[r2SCAN+rVV10] Ta(110) (clean surface), surface Ta atom (bonded to H and 10 Ta, and to P of the adsorbate; 0.1 Å above the adsorbate-free surface's top heavy atom; Ta-Ta 2.86 to 3.31 Å, Ta-adsorbate P 2.61 Å) beside reacted PH3 (split into P (on Ta) and 3 × H (on Ta)), surface coverage 0.81 nm⁻² (remark: other products may be lower): Ta–H bond length = 2.06 Å